The recoil ejection of TiO2 from the surface of O-modified TiN(100) (N → 2 O, 1.4 per nm²), initially bare (13.15 eV outward normal kick, whole TiO2 moiety with shared ligands, anchored by 4 Ti-N and 4 O-Ti bonds, Ti 1.65 Å below the highest atom, 0.71 nm² cell, 0 K, 1 trajectory) was studied in r2SCAN molecular dynamics, where its normal kinetic energy of TiO2 at 97.62 fs equals 1.85 eV, its normal kinetic energy of TiO2 at 122.35 fs equals 1.48 eV and its normal kinetic energy of TiO2 at 151.57 fs equals 1.25 eV.